## rh-In₂O₃
LDA results
cell parameter a: 5.452 Å
cell length c: 14.34 Å
ρ: 7.495 g/cm³
mean distance to the closest neighbouring atom: 2.105 Å
shortest interatomic distance: 2.105 Å
measured: a = 5.487, c = 14.51 Å (α, corundum), density = 7.3115 g/cm³ (α, corundum)

## SnMoS₄ (P6̄m2), In dopant on a Sn site, doped with 25% indium
PBE+D3(BJ) results
cell parameter a: 3.356 Å
cell length c: 11.96 Å
⟨dNN⟩ (dopant site, 6-fold coordination): 2.573 Å
lattice volume change on a per-atom basis: 0.035 %